1. ZrNaSe$_2$ (R-3m, No. 166): r²SCAN+rVV10 ΔE$_f$ -1.54 eV/atom
2. Nb$_2$ThSi$_2$C (P4/mmm, No. 123): PBEsol logarithmic average phonon frequency ω$_{log}$ 21.8 meV, clean-limit London penetration depth 91 nm, ξ$_0$ (clean limit) 315 nm, relative spread of the superconducting gap Δ$_k$ across the Fermi surface 57 %, λ$_{ep}$⟨(ħω)²⟩ 431 meV²
3. TaLiS$_2$ (P2$_1$/m, No. 11): r2SCAN mean atomic volume 16.1 Å³/atom
4. LiRuAs (P4/nmm): linear response in PBEsol λ$_{ep}$ 0.20
5. Na4Ca(CN2)3 (Im-3m): r2SCAN computed lowest direct bandgap 3.86 eV
6. perovskite MgNaF$_3$ (Pnma, No. 62): HSE06 computed E$_g$ 9.51 eV
7. K3ZnGa8 (I-4m2): PBEsol mean atomic volume 23.2 Å³/atom
8. AlLiCs$_2$Cl$_6$ (Fm-3m, No. 225), gap: HSE06, wavelength: 589, thickness: 500: r²SCAN+rVV10 with independent particles and HSE06's gap, at 589 nm refractive index n at 589 nm (below the direct band gap) 1.77, optical birefringence at λ = 589 nm (provided ħω is below the direct bandgap) 0.000
9. Au$_4$Pd (I4/m, No. 87), element: Au: PBEsol, harmonic Au RMS thermal displacement per Cartesian direction at 298 K from PBEsol 0.083 Å
10. PtSiS (Pca2$_1$, No. 29): HSE06 mean atomic volume 16.1 Å³/atom
11. ZnRe (P-6m2, No. 187): isotropic Eliashberg theory in PBEsol T$_c$ (isotropic Migdal–Eliashberg) 3.9 K
12. TlK$_3$F$_4$ (R3m, No. 160): r2SCAN crystallographic density D$_x$ 4.21 g/cm3, signed distance to the hull of all other phases (positive above) 17 meV/atom, cohesive energy per atom 3.67 eV/atom
13. W$_2$TbNaO$_8$ (P1, No. 1): HSE06 (remark: 4f levels left out) computed lowest direct bandgap 5.17 eV
14. KB$_3$N$_3$F (P-6, No. 174), wavelength: 1550: crystal optics for second-harmonic generation (r²SCAN's bands, shifted to HSE06's gap) birefringence (λ = 1550 nm) 0.308, shortest wavelength generated by phase-matched frequency doubling 210 nm
15. Mg3Pd (P63/mmc): r²SCAN, for the best-conducting or the mean polarisation lowest plasmon energy (best-conducting or mean polarization) 12.32 eV
16. ZrGeTe$_3$Se (Pnma, No. 62): r²SCAN+rVV10 computed E$_g$ 0.48 eV